First-principles data

single Re atom adsorbed on a suspended 2H-WSe2 monolayer by r2SCAN+rVV10 (remark: the same atoms are lower as another defect; not checked against measurements) => binding energy of the free neutral atom to the sheet (positive if bound) 1.86 eV
single Fe atom adsorbed on a suspended 2H-MoTe2 monolayer by r2SCAN+rVV10 (remark: the same atoms are lower as another defect; not checked against measurements) => binding energy of the free neutral atom to the sheet (positive if bound) 1.67 eV